Calculated properties

formula; symmetry; case; functional; remark; κ_L (300 K, defect IFC perturbation only) [W/m·K]
3C-silicon carbide; #216; platinum replacing carbon (PtC), charge +1, 1 unpaired electron, no free-carrier scattering, 1e20 defects/cm³; r²SCAN + T-matrix and Boltzmann transport; "this method missed its lab check on dopants that give free carriers; the defect's scattering is probably a little low; leaves out scattering by the defect's spin or reorientation"; 275